NaLiTaNbO6 (R3), neutral O interstitial, 40-atom cell, from the pure elements; PBEsol (remark: doubtful: it includes the strain energy of another functional's geometry); formation energy E$_{f}$: 1.15 eV
W2S3Se (P3m1), neutral W vacancy (next to 6 S), 24-atom cell, from the pure elements; PET-MAD-S 1.6+D3(BJ) (machine-learned potential); formation energy E$_{f}$: 5.58 eV
BiSbSeTe$_{2}$ (No. 160), neutral $\mathrm{Sb_{Bi}}$ defect, under +2.4% of biaxial strain in the (0001) plane, 35-atom cell, from the pure elements; PBE+D3(BJ); formation energy E$_{f}$: 0.31 eV
GeO$_{4}$Sn (No. 65), neutral $\mathrm{V_{Ge}}$ defect, 24-atom cell, from the pure elements; LDA (remark: doubtful: it includes the strain energy of another functional's geometry); formation energy E$_{f}$: 11.74 eV
BaMn2As2 (I4/mmm), neutral Ba vacancy, 25-atom cell, from the pure elements; r²SCAN+rVV10 (remark: doubtful: it includes the strain energy of another functional's geometry); formation energy E$_{f}$: 4.00 eV
Y2Sc2InN5 (C2/m), neutral Y vacancy, 30-atom cell, from the pure elements; PET-OMat-S (machine-learned potential); formation energy E$_{f}$: 8.31 eV
barium iridium oxide (Ba$_{2}$IrO$_{4}$) (No. 139), neutral $\mathrm{O_{i}}$ defect, 35-atom cell, from the pure elements; PBE (remark: doubtful: it includes the strain energy of another functional's geometry); formation energy E$_{f}$: 1.41 eV
C$_{3}$MoSi$_{2}$ (No. 156), neutral $\mathrm{V_{C}}$ defect (site 5 of 6), 48-atom cell, from the pure elements; PET-OMat-S (machine-learned potential); formation energy E$_{f}$: -0.08 eV
CuZnO2 (P3m1), neutral O vacancy (site 1 of 6), 48-atom cell, from the pure elements; r2SCAN; formation energy E$_{f}$: 1.69 eV
GeN$_{4}$SiSn (No. 6), neutral $\mathrm{Si_{Sn}}$ defect (site 1 of 2), 28-atom cell, from the pure elements; PET-MAD-S 1.6+D3(BJ) (machine-learned potential); formation energy E$_{f}$: -4.25 eV
Ge$_{5}$Si$_{4}$Sn (No. 8), neutral $\mathrm{Sn_{Si}}$ defect (site 4 of 4), 30-atom cell, from the pure elements; PBE; formation energy E$_{f}$: 0.21 eV
ScAl3O6 (R3), neutral Al vacancy (site 1 of 3), 40-atom cell, from the pure elements; LDA (remark: doubtful: it includes the strain energy of another functional's geometry); formation energy E$_{f}$: 12.55 eV
HSi$_{3}$, neutral $\mathrm{V_{Si}}$ defect (site 2 of 3) in a sheet, 32-atom cell, H-rich; SevenNet-0 (machine-learned potential); formation energy E$_{f}$: 2.19 eV
Cu$_{2}$SSe (No. 156), neutral $\mathrm{V_{Se}}$ defect (site 1 of 3), 36-atom cell, from the pure elements; LDA (remark: doubtful: it includes the strain energy of another functional's geometry); formation energy E$_{f}$: 2.31 eV
bismuth telluride (Bi$_{2}$Te$_{3}$) (No. 166), neutral $\mathrm{V_{Te}}$ defect (3-fold site), 35-atom cell, Te-rich; PBE+D3(BJ); formation energy E$_{f}$: 1.71 eV
BGa$_{3}$P$_{3}$Sb (No. 156), neutral $\mathrm{P_{Ga}}$ defect (site 2 of 3), 32-atom cell, from the pure elements; PBE (remark: doubtful: it includes the strain energy of another functional's geometry); formation energy E$_{f}$: 2.14 eV
Mg$_{2}$Pb$_{2}$SSe$_{3}$ (No. 1), neutral $\mathrm{V_{S}}$ defect (next to 3 Mg and 3 Pb), 32-atom cell, from the pure elements; r2SCAN; formation energy E$_{f}$: 2.93 eV
Cd2Ta2O7 (Fd-3m), neutral O vacancy (4-fold site), 44-atom cell, from the pure elements; PBEsol; formation energy E$_{f}$: 3.72 eV
Cl$_{12}$Cs$_{4}$GeTi (No. 166), neutral $\mathrm{O_{i}}$ defect, 36-atom cell, from the pure elements; LDA (remark: doubtful: it includes the strain energy of another functional's geometry); formation energy E$_{f}$: -0.37 eV
O$_{4}$SiSn (No. 7), neutral $\mathrm{V_{O}}$ defect (site 3 of 4), 24-atom cell, from the pure elements; PBEsol; formation energy E$_{f}$: 3.41 eV
Ga5AlP3As3 (Pmm2), neutral As vacancy (site 3 of 3), 24-atom cell, from the pure elements; PBE+D3(BJ) (remark: doubtful: it includes the strain energy of another functional's geometry); formation energy E$_{f}$: 2.76 eV
InCu7O4 (C2/m), neutral Cu vacancy (site 3 of 4), 24-atom cell, from the pure elements; PET-MAD-S 1.6 (machine-learned potential); formation energy E$_{f}$: 0.35 eV
C$_{2}$GeSi$_{5}$ (No. 25), neutral $\mathrm{V_{Si}}$ defect (site 5 of 5), 32-atom cell, from the pure elements; PBE; formation energy E$_{f}$: 2.79 eV
2H-NbSe$_{2}$, neutral $\mathrm{Se_{i}}$ defect, 24-atom cell, Nb-rich; PBE+D3(BJ); formation energy E$_{f}$: 3.04 eV